First-principles data

According to TASK, C on O's site near the interface of amorphous SiO2 on amorphous InGaZnO4 (2.5 Å into the amorphous InGaZnO4 from interface 2) (remark: one site in one model; shallow levels aren't counted; includes a wider rearrangement of the stack; its depth differs with its charge) has a q(EF = E_VBM), a-InGaZnO₄ of 6 e and a charge state of lowest formation energy at the conduction band minimum of amorphous InGaZnO₄ of -2 e.